DFT results

Formula & Case & Theory & Remark & out-of-plane polar cation–anion displacement in cation layer 1 [Å] & out-of-plane polar cation–anion displacement in cation layer 2 [Å] & out-of-plane polar cation–anion displacement in cation layer 3 [Å] & out-of-plane polar cation–anion displacement in cation layer 4 [Å] & out-of-plane polar cation–anion displacement in cation layer 5 [Å] & out-of-plane polar cation–anion displacement in cation layer 6 [Å] \\
\hline
a shorted capacitor of wurtzite Al0.67Sc0.33N (0001) between Pt(111) electrodes & 8 cation planes thick, ordered alloy with zigzag chains of the rarer cation, fcc Pt strained to fit the film, abrupt single-domain model, with Hf in place of all the outermost cations at its top interface, polarized away from the top interface, planes counted from the interface that the polarization points away from & r²SCAN+rVV10 & not checked against measurements & 0.02 & 0.46 & 0.48 & 0.48 & 0.48 & 0.48 \\
a shorted capacitor of polar (Pca21) Hf0.5Zr0.5O2 (111) between Ir(111) electrodes & 6 cation planes thick, ordered alloy, fcc Ir strained to fit the film, abrupt single-domain model, polarization counted from cubic fluorite, with 1/2 N added for each outermost cation at its top interface, polarized away from the top interface, planes counted from the interface that the polarization points away from & r²SCAN+rVV10 & not checked against measurements & 0.14 & 0.14 & 0.14 & 0.15 & 0.14 & 0.20 \\
PbZr$_{0.5}$Ti$_{0.5}$O$_3$(001) thin-film capacitor (polar tetragonal P4mm phase) with TiC(001) electrodes at zero bias (short circuit) & 16 cation planes thick, ending in (Zr,Ti)O2 below and PbO above, ordered alloy, rock-salt TiC strained to fit the film, abrupt single-domain model, polarized toward the top interface, planes counted from the interface that the polarization points away from & r²SCAN+rVV10 & not checked against measurements; the electrode is strained by up to 7.7% & 0.37 & 0.41 & 0.33 & 0.42 & 0.32 & 0.42 \\
a shorted capacitor of wurtzite Al0.67Sc0.33N (0001) between Ti-ended TiN(111) electrodes & 8 cation planes thick, ordered alloy with zigzag chains of the rarer cation, rock-salt TiN strained to fit the film, single domain, with Ga in place of all the outermost cations at its top interface, polarized toward the top interface, planes counted from the interface that the polarization points away from & r²SCAN+rVV10 & not checked against measurements; the electrode is strained by up to 5.6%; an interface reacted & 0.61 & 0.50 & 0.50 & 0.51 & 0.51 & 0.49 \\
tetragonal BaTiO$_3$(001) thin film (space group P4mm) with platinum (001) top and bottom electrodes shorted together & N = 17 cation planes, BaO termination, biaxial strain -3 %, fcc Pt electrodes strained into registry with the film, abrupt monodomain model, counting from the interface the polarization points away from & r²SCAN+rVV10 & not checked against measurements & 0.52 & 0.26 & 0.25 & 0.25 & 0.26 & 0.25 \\
tetragonal PbZr$_{0.5}$Ti$_{0.5}$O$_3$(001) thin film (space group P4mm) with platinum (001) top and bottom electrodes shorted together & 16 cation planes thick, ending in (Zr,Ti)O2 below and PbO above, ordered alloy, fcc Pt strained to fit the film, abrupt single-domain model, polarized away from the top interface, planes counted from the interface that the polarization points away from & r²SCAN+rVV10 & not checked against measurements & 0.48 & 0.30 & 0.42 & 0.32 & 0.43 & 0.32 \\
tetragonal (P4mm) PbTiO$_3$(001) sandwiched between NbO$_2$-terminated SrNbO$_3$(001) electrodes under short-circuit conditions & 17 cation planes thick, ending in PbO, cubic perovskite SrNbO3 strained to fit the film, started as one domain, polarity named as it started, planes counted from the interface that the polarization points away from & r²SCAN+rVV10 & not checked against measurements; the film split into two opposed domains, so its polarization and field are only means; the relaxation didn't fully converge & 0.60 & 0.37 & 0.47 & 0.32 & 0.38 & 0.25 \\
Co(0001)/w-Al$_{0.86}$Sc$_{0.14}$N(0001)/Co(0001) junction in short circuit & 8 cation planes thick, ordered alloy with zigzag chains of the rarer cation, hcp Co strained to fit the film, abrupt single-domain model, planes counted from the interface that the polarization points away from & r²SCAN+rVV10 & not checked against measurements; an electrode reconstructed & 0.55 & 0.55 & 0.56 & 0.56 & 0.56 & 0.56 \\